zircon-type ZrSiO₄, Si vacancy, charge -1, spin 1/2, about C1 symmetry, nucleus: Zr with 8 O at 2.10 to 2.28 Å, 3.1 Å from the atom with the most spin by r2SCAN on HSE06 geometries (remark: the state is in doubt; the isotropic part is numerically unsure by about 3 MHz; the isotropic part lacks core polarization; in a test radical the isotropic part was over 25% off the all-electron value) -> isotropic ⁹¹Zr HFCC 3.83 MHz
a-Al₂O₃ with a surface OH coverage of 7.2 per nm², reaction O-H* + Zr(NMe2)4 → O-Zr(NMe2)3* + HNMe2 (Zr(NMe2)4 = tetrakis(dimethylamido)zirconium), 1.11 nm² cell by rev-vdW-DF2//r2SCAN+rVV10 (remark: r2SCAN+rVV10 missed its lab check on barriers; crowded by its periodic images; one patch of a glass that a learned potential made; the slab has a lower form) -> transition-state energy referenced to the reactants at infinite separation -1.68 eV